Formula	Symmetry	System	Method	Result
SrFeAlSe₄	P4/nbm, #125	at 2 GPa	PBEsol+SOC	near-Fermi-level density of states (DOS, window half-width ≈ 0.4 eV) 0.450 states/eV per atom; max. atomic spin moment m_s 3.377 μB; maximum absolute local orbital moment 0.068 μB
SrAu₃Pb	P4/nmm, #129	-	r2SCAN+rVV10+SOC	near-Fermi-level density of states (DOS, window half-width ≈ 0.2 eV) 0.411 states/eV per atom